[DD-PBE0 on HSE06 geometries] zinc-blende GaAs in F-43m, V_Ga–Te_As complex, charge -1, spin 1/2, about Cs symmetry, nucleus: As with 3 Ga at 2.45 Å, with the most spin (remark: sensitive to the k-mesh; rough, as it's sensitive to the k-mesh): eQV_zz/h at the ⁷⁵As nucleus = 54.0 MHz